DFT results

* LiRhSe2 in R-3m: PBEsol cell volume per atom 18 Å3/atom
* GdGa3O6 in R3, +2.4% uniaxial strain along [0001], other dimensions held: PET-OMat-S (machine-learned potential) E_strain 4.040 meV atom⁻¹, uniaxial stress σ (positive in tension) 4.660 GPa
* tetragonal BaZnIn3 in #119: PBEsol mean density of states in a window of roughly ±0.2 eV centred on EF 0.348 states/eV per atom, orientationally averaged unscreened plasma frequency 4.669 eV, basal-plane Drude plasma energy ħω_p 4.990 eV, Drude plasma energy ħω_p along the c axis 3.950 eV, orientationally averaged ρλ figure of merit 18.34 10⁻¹⁶ Ω m², ab-plane ρ × λ 16.46 10⁻¹⁶ Ω m²
* orthorhombic TaV2Ge6 in #21: PBEsol θD from elastic constants 475.2 K